Simulation summary

Formula & Symmetry & System & Method & Remark & Result \\
\hline
InAgSiSe$_4$ & I$\bar{4}$ & - & TM & - & calculated maximum bandgap in the neighbourhood of the Fermi energy 1.469 eV; calculated energy gap between occupied and unoccupied states 1.469 eV \\
hexagonal TaSi$_2$ & - & Re$_{Ta}$ defect, 1 in 18 & vdW-DF-cx & doubtful: it includes the strain energy of another functional's geometry & substitutional energy 0.8 eV \\
Au$_2$BrI & P4$_2$cm & freestanding sheet, 4 layers & r²SCAN+D3(BJ) & doubtful & ionization energy 3.5 eV \\
Sc3O & P6322 & - & r2SCAN & - & density of states within about 0.4 eV of the Fermi energy 1.169 states/eV per atom \\
Ir6Zn5Ge & Cmmm & (010) surface, 12.7 Å film & r²SCAN+SOC & doubtful: it includes the strain energy of another functional's geometry & surface energy γ 2.0 J/m2 \\
AlTa$_5$Si$_2$ & Fmmm & Sn$_{Al}$ defect, 1 in 4 & r2SCAN & - & density of states within about 0.4 eV of the Fermi energy 0.273 states/eV per atom \\
(110) CoRuZrHf surface & F$\bar{4}$3m & 6.7 Å film & LDA & - & work function Φ 4.0 eV \\
YMg$_5$Ba$_4$ & - & (110) slab, about 12 Å thick (on the ordered crystal's own axes), with La for the outermost Ba & r2SCAN & - & work function Φ 3.3 eV \\